Formula; Space group; Case; Functional; Result
CdHg2Zn2S5; R3m; (11-20) surface, 4.0 Å film; HSE06 hybrid DFT; surface energy σ 0.2 J/m^2
LaIrAl2; R3m; (11-20) surface, 8.7 Å film; HISS+SOC; calculated band gap E_g 0.0 eV